Simulation summary

* wurtzite ZnO (P6$_3$mc, no. 186), Cu–S defect pair ($\mathrm{Cu_{Zn}}$–$\mathrm{S_{O}}$), charge +2, spin 1/2, about C1 symmetry, nucleus: Cu with 2 O at 1.82 Å, 1 S at 2.18 Å and 2 Zn at 2.59 to 2.72 Å, part of the defect and with the most spin: r2SCAN on HSE06 geometries (remark: transition-metal guests' couplings missed their lab check; the orbital term is left out, and may be large) ⁶³Cu anisotropic hyperfine constant b (A∥ = a + 2b) -166 MHz